Simulation summary

[HSE] dangling bond on an N atom bonded to two Si, near the Si₃N₄–Si(001) interface, 0.0 Å into the Si from interface 2, total charge +1, reaction: among the atoms of N-H + H in a bond of the channel, a step that breaks Si-H and Si-H and forms Si-Si and N-H (remark: one path at one site in one model; a more direct path may be much lower; this method missed its lab check): transition-state energy E_TS referenced to an isolated neutral DB, H₂(g) and a hole at the silicon valence band edge = -1.59 eV
[HISS] dangling bond on a silicon atom with two Si and one O nearest neighbors, in the vicinity of the HfO₂/Si(001) interface, 0.4 Å into the Si from interface 1, the upper (001) face of Si against HfO2, total charge +1, reaction: Si-H + H on an anion → bare Si + H2 (remark: one path at one site in one model; a doubtful saddle; no saddle lies above both ends; more than one step, with one saddle converged; the same calculation in HSE06 missed its lab check): transition-state energy E_TS referenced to an isolated neutral DB, H₂(g) and a hole at the silicon valence band edge = -0.37 eV